{"compound": "cubic Dy2O3", "system": "Cr_i, chemical potentials referenced to the elemental phases", "method": "r²SCAN with HSE06 band edges", "remark": "a lower state may be missing; an unsure finite-size correction; the guest's 4f shell is frozen; not checked against measurements", "defect formation energy with EF halfway between the VBM and CBM [eV]": 1.26, "stable charge state q at midgap EF [e]": 3}
{"compound": "Al8SbAs7", "space_group": "F-43m", "system": "P_As, ordered alloy, Wyckoff 24g, coordinated by 4 Al at an average 2.47 Å, chemical potentials set to the elemental phases (all Δμ = 0)", "method": "HSE06", "remark": "not checked against measurements", "defect formation energy with EF halfway between the VBM and CBM [eV]": -0.16, "stable charge state q at midgap EF [e]": 0.00, "defect formation energy ΔHD,q (q = 0, EF = EV) [eV]": -0.16}
{"compound": "BiSbTe3", "space_group": "P2/m", "system": "interstitial O, an ordered alloy, with the pure elements as reservoirs", "method": "HSE06", "remark": "an unsure finite-size correction; a lower state may be missing; not checked against measurements", "defect formation energy with EF halfway between the VBM and CBM [eV]": -0.48, "stable charge state q at midgap EF [e]": 0.00, "defect formation energy ΔHD,q (q = 0, EF = EV) [eV]": -0.48, "defect formation energy ΔHD,q (q = -2, EF = EV) [eV]": 0.23}
{"compound": "Aurivillius-phase Ta2Bi2SrO9", "space_group": "Cmc2_1", "system": "Er_Ta, chemical potentials referenced to the elemental phases", "method": "HSE06", "remark": "a hybrid suits this metal reservoir poorly; the guest's 4f shell is frozen; not checked against measurements", "defect formation energy with EF halfway between the VBM and CBM [eV]": 2.10, "stable charge state q at midgap EF [e]": -2, "defect formation energy ΔHD,q (q = 0, EF = EV) [eV]": 3.58, "defect formation energy ΔHD,q (q = -2, EF = EV) [eV]": 5.86}